DFT results

Calculations on MnGe$_{2}$Cr$_{2}$O$_{6}$ (No. 58) with DFT (r2SCAN) yield a largest spin moment on one atom of 4.520 μB.
Calculations on NbTaV$_{2}$Si$_{4}$ (No. 47) (under 4 GPa pressure) with WC yield a volume of 13.9 Å³ per atom.